Calculated properties

According to HSE06 + spin-orbit coupling, In$_{0.375}$Al$_{0.625}$As$_{0.25}$P$_{0.75}$/gallium arsenide (substrate: GaAs(001)) has an electron barrier from the first layer into the second of -0.132 eV, a hole barrier from the first layer into the second of -0.643 eV, a theoretical first layer's gap of 2.080 eV and a theoretical second layer's gap of 1.304 eV. According to HSE06 + spin-orbit coupling, AlGaSb (Al fraction 0.8125)/InGaAs (In fraction 0.6875) (substrate: InAs(001)) has an electron barrier from the first layer into the second of -1.318 eV, a hole barrier from the first layer into the second of 0.188 eV, a theoretical first layer's gap of 1.335 eV and a theoretical second layer's gap of 0.205 eV.